When manganese occupying nickel sites at a Σ7 (321)/[-111] symmetrical tilt boundary in NiAl with the CsCl structure (solute coverage 3.26 atoms/nm²) is calculated with PBEsol + Landauer transport (remark: the same calculation in r2SCAN missed its lab check on pure metals' clean boundaries; the functionals differ widely on the added resistance; what a magnetic solute adds depends strongly on the functional; may not be converged), the specific resistance added to the clean boundary's is 0.109 fΩ m², the specific resistance is 0.818 fΩ m², the mean electron reflection probability is 46.2 % and the Landauer conductance per area is 0.5647 ×10¹⁵ S/m². When an O atom (bonded to 2 In and 2 Zn; 3.80 Å from the defect) at an O vacancy (charge +2; the missing O was bonded to 3 In and 1 Zn; nearest metals In at 2.3 Å, Zn at 2.4 Å, In at 2.7 Å, In at 2.8 Å and In at 3.0 Å) in amorphous In-Zn oxide (In:Zn = 2:1) is calculated with LAK on r2SCAN geometries (remark: such values missed their lab check; a learned potential made the glass; includes a lasting rearrangement of the glass), the quadrupole coupling C_Q of ¹⁷O is 2.51 MHz. When V_O + N near the interface of o-HfO2(100) on amorphous SiO2 (in o-HfO2, 0.7 Å away from interface 1) is calculated with HISS (remark: one site in one model; not checked against measurements), the binding energy (positive if bound) relative to a free N atom (charge +1 before and after) is 3.89 eV, the binding energy (positive if bound) relative to a free N atom (charge 0 before and after) is 6.10 eV and the binding energy (positive if bound) relative to a free N atom (Fermi level at the CBM of orthorhombic HfO2) is 9.28 eV. When hydrogen interstitial defect in amorphous In-Ga-Zn oxide of metal composition In:Ga:Zn = 1:1:4 (averaged over samples, Fermi level at EC, chemical potential from ½H2) is calculated with HSE06 (relaxed in HSE06) (remark: a learned potential made the glass; the activation energy is too high, to judge by measurements), the lowest formation energy plus long-range migration barrier (charge +1) is 0.26 eV. When a C atom (in a molecule with no bond to the surface; bonded to 3 H and C; one of 2 alike) of intact adsorbed iPrOH on (101)-oriented α-cristobalite SiO2 with surface concentrations of 2.4 × 10¹⁴ OSi(CH3)3/cm² and 2.4 × 10¹⁴ OH/cm² (coverage = 0.61/nm2) is calculated with r2SCAN ΔSCF on r2SCAN+rVV10 geometries (remark: not checked against measurements; one of several forms of this termination), the core-level C 1s binding-energy shift (relative to C bonded to 3 H and C in gaseous iPrOH, a mean over 2 such atoms) is -0.95 eV, the initial-state part of the C 1s shift (relative to C bonded to 3 H and C in gaseous iPrOH, a mean over 2 such atoms) is 0.00 eV and the final-state (screening) part of the C 1s shift (relative to C bonded to 3 H and C in gaseous iPrOH, a mean over 2 such atoms) is -0.95 eV. We ran HSE06 on an O interstitial neighboring an O interstitial in monoclinic indium gallium zinc oxide (InGaZnO4) (P2/m) (cation-ordered cell, M = 1 μB at charge -1, M = 0 μB at charge -2) (remark: one charge is never the lowest (negative U); the pair isn't bound at some charges) and found that its mass-weighted displacement ΔQ between the charge states (-1/-2) is 2.89 amu^½ Å and its largest displacement of an atom between the charge states (-1/-2) is 0.20 Å. When an O atom (bonded to 1 Ga and 3 Zn at 1.82 to 2.09 Å) in amorphous In-Ga-Zn oxide (In:Ga:Zn = 5:1:6) (defect-free, quenched sample 7) is calculated with HSE06 on r2SCAN geometries (remark: such values missed their lab check; a learned potential made the glass), the quadrupole coupling C_Q of ¹⁷O is -3.76 MHz. When Cu substituting for Si in 3C-CSi (total magnetic moment 2 μB for q = +1 and 3 μB for q = 0) is calculated with DD-r2SCAN (remark: the spin is unsure; such barriers missed their lab check, and real ones can be far lower), the Marcus capture barrier (hole capture at charge 0) is 0.01 eV. We ran ωB97M-V//ωB97X-D3(BJ) on the protonolysis channel of the gas-phase MoF6 + HN(CH3)2 reaction leading to Mo(N(CH3)2)F5 + HF (remark: this method missed its lab check on transition metals' reaction enthalpies) and found that its Gibbs energy of reaction at 100 °C and 1 bar is -11.1 kJ/mol, its Gibbs energy of reaction at 200 °C and 1 bar is -10.2 kJ/mol, its Gibbs energy of reaction at 300 °C and 1 bar is -9.4 kJ/mol and its Gibbs energy of reaction at 400 °C and 1 bar is -8.6 kJ/mol. We ran r2SCAN-D4//ωB97X-D3(BJ) on the reactant complex of the gas-phase abstraction ZrF4 + SiCl3 → ZrF3 + SiCl3F (doublet) (remark: not checked against measurements) and found that its enthalpy at 298 K relative to the separated reactants is -19.5 kJ/mol. We ran r2SCAN+rVV10 on rescaled PBEsol geometries on the step edge parallel to [-111] between (211) terraces of cubic W (Im-3m) (no reconstruction, monolayer-high, from the (312) vicinal surface with 6.7 Å wide terraces) (remark: this method missed its lab check) and found that its step formation energy per period is 184 meV and its step formation energy per length is 67.0 meV/Å. We ran r2SCAN on Sn diffusion along the coincidence interface of Rh(111) with Ti-terminated TiN(111) (matched at 16:13 surface cells, rotated by 13.9°, TiN strained by -0.4% and -0.4%) (remark: this method missed its lab check; an idealized interface; metastable, as the host can rebuild around the defect) and found that its activation energy including any defect formation (along [-101]) is 3.12 eV, its activation energy including any defect formation (along [1-21]) is 3.12 eV, its activation energy in the easiest direction minus the bulk's is -0.30 eV and its activation energy in the easiest direction minus the bulk's, plus the segregation energy is -0.50 eV. When polar orthorhombic (Pca21) ZrO2 with Sr on 6.25% of the cation sites and Mo on 6.25% of the cation sites (stress-free, one quasi-random Zr28Sr2Mo2O64 cell, uniform polarization reversal with the polar and spacer layers swapping roles) is calculated with PBEsol (remark: not checked against measurements), the switching barrier is 16.8 meV per formula unit, the energy of the reversed state relative to the start, with the dopants left in place is -5.2 meV per formula unit and the spontaneous polarization (half the charge switched along c) is 51.9 μC/cm². We ran HSE06 on In on Hf's site near the interface of amorphous HfO2 on amorphous InGa3Zn2O8 (2.2 Å into the amorphous HfO2 from interface 2, at a site bonded to 6 O) (remark: one site in one model) and found that its net spin moment (charge state +1) is 0.00 μB, its length of the In atom's shortest bond, to O (charge state +1) is 2.007 Å and its intrinsic atomic orbital (IAO) charge of the In atom (charge state +1) is 1.22 e. We ran harmonic transition-state theory on optB88-vdW//rev-vdW-DF2 on the MoBr4* + Si* → MoBr3* + SiBr* step on Si-terminated tetragonal MoSi2(112) bearing a Si precoverage of 16.9 atoms per nm² (supercell area of 1.24 nm²) (remark: the same calculation in rev-vdW-DF2 missed its lab check on clean surfaces' barriers; the surface itself rearranges; the layer rearranges into a lower form than its reference; an adsorbed state may be short-lived; the layer has a lower arrangement that the search missed; may be too fast, as any rise to the separated fragments isn't counted) and found that its log10 of the forward rate constant in s⁻¹ (200 °C, per site at unit coverages) is 8.8, its log10 of the forward rate constant in s⁻¹ (300 °C, per site at unit coverages) is 9.5 and its log10 of the forward rate constant in s⁻¹ (400 °C, per site at unit coverages) is 9.9. When Ir substituting for Sr in cubic O3SrTi is calculated with r2SCAN, the Bader charge of the Ir atom (defect charge +5) is 2.25 e, the Bader charge of the Ir atom (defect charge +3) is 1.87 e, the Bader charge of the Ir atom (defect charge +2) is 1.68 e, the Bader charge of the Ir atom (defect charge +1) is 1.35 e and the Bader charge of the Ir atom (defect charge -1) is 0.58 e. We ran HSE06 on a Ge dangling bond (backed by two Si and one Ge) with N in place of the Ge near the interface of SiO2 on relaxed Si0.25Ge0.75(001) (z = 1.4 Å into Si0.25Ge0.75, with z = 0 at interface 1) (remark: one site in one model) and found that its net spin moment (charge state +1) is 1 μB, its length of the N atom's shortest bond, to Si (charge state +1) is 1.673 Å, its intrinsic atomic orbital (IAO) charge of the N atom (charge state +1) is -0.95 e and its largest Hirshfeld spin of one atom, on Ge (charge state +1) is 0.52 μB. We ran rev-vdW-DF2 on a single Fe adatom on monolayer h-BN (unreacted with the surface) (remark: the same calculation in r2SCAN+rVV10 missed its lab check) and found that its binding energy against the free atom (positive if bound) is 0.29 eV. When gaseous Al(iPr-amd)Cl2 (10 Pa in 100 Pa of N2, iPr-amd: N,N'-diisopropylacetamidinate) is calculated with unimolecular rate theory on r2SCAN-D4//PBE0-D3(BJ) (remark: the same calculation in ωB97M-V missed its lab check on main-group rates), the log10 of an upper bound on the total one-step unimolecular decomposition rate in s⁻¹ (400 °C) is -2.2. We ran r2SCAN+rVV10 on the reaction Ta-O + H2S → Ta-SH + H-O of one molecule with one Ta-O bond in non-crystalline Ta2O5 (state: product, site: one 2.01 Å bond selected for low TS energy, attacked Ta neighbours: 5 O, leaving O neighbours: 3 Ta, angles to the bond at O: 100°, 141°) (remark: a learned potential made the glass; the attacked bond doesn't fully break; the product is barely a minimum) and found that its Bader charge of the attacked Ta is 2.84 e, its Bader charge of the leaving O is -1.31 e, its Bader charge of the molecule's S is -0.38 e and its Bader charge of the transferred H is 0.57 e. We ran r2SCAN+rVV10//rev-vdW-DF2 on H2* → 2 H* over MeCp-covered Rh(111) at a MeCp density of 2.5 nm⁻² (supercell area of 1.57 nm²) (remark: not checked against measurements; an adsorbed state may be short-lived; only a state on top of the layer, and a chemisorbed one may have been missed; it may split as it lands; the slab's lower magnetic state isn't used) and found that its reaction energy (each species adsorbed separately) is -0.98 eV. When a periodically ordered alloy containing 1 Mn_Ru per 16 Ru lattice sites in Ru (P63/mmc) (cell formula Ru15Mn, SG P-6m2, charge 0, tensile axis [0001], other σij = 0) is calculated with r2SCAN, the transverse strain (perpendicular to the load and to [2-1-10], at 11.2% tensile strain) is -1.8 %, the transverse strain (perpendicular to the load and to [2-1-10], at 12.5% tensile strain) is -2.1 %, the transverse strain (perpendicular to the load and to [2-1-10], at 15% tensile strain) is -2.5 % and the transverse strain (perpendicular to the load and to [2-1-10], at 17.5% tensile strain) is -2.8 %. When the breaking of the Si-O bond in a cluster model of SiO2, Si(OH)2F-OSiH3, on reaction with HF2⁻ in the aqueous phase (with 2 extra explicit water molecules and 1 M etchant, via an associative route) is calculated with r2SCAN-D4/SMD//B3LYP-D4 (remark: this method missed its lab check; no saddle was found, so a constrained structure stands in for it), the Gibbs energy of the third transition state relative to the separated reactants (Si-O breaks, 25 °C) is 22.7 kJ/mol. When the reaction of SiH3N(CH3)2 with HBr to form SiH3Br and HN(CH3)2 in the gas phase is calculated with ωB97X-D3(BJ), the Si-Br distance (new bond in the first product) is 2.21 Å, the Si-Br Mayer bond order (new bond in the first product) is 1.13, the Hirshfeld charge on the Si in the first product is 0.31 e, the H-N distance (new bond in the second product) is 1.01 Å and the H-N Mayer bond order (new bond in the second product) is 0.98.